Simulation summary

At the rev-vdW-DF2 level, the reaction AlH(CH3)2* + IrF6* → AlH(CH3)2F* + IrF5* on the Al/Ir-terminated IrAl(110) surface (remark: the barrier may be far too high, as the path may not begin at the reactant's lowest pose; the saddle is mainly another motion than the bond's breaking; further bonds break past the saddle) shows a d(Ir–F) at the transition state for the bond being cleaved of 1.93 Å, a TS Al···F distance (bond formation) of 3.19 Å, a modulus of the imaginary harmonic frequency of the transition structure on a rigid slab of 681 cm-1, a net adsorbate charge at the transition state from Bader analysis of -1.79 e and a ZPE correction to the forward barrier of -0.01 eV.
According to rev-vdW-DF2, IrF* → Ir* + F* on B-precovered Ir(211) (16.4 B/nm²) (1.09 nm² cell) (remark: the saddle has no imaginary mode on a rigid slab; the surface itself rearranges) has a d(Ir–F) at the transition state for the bond being cleaved of 2.45 Å, a net adsorbate charge at the transition state from Bader analysis of -1.22 e and a ZPE correction to the forward barrier of 0.01 eV.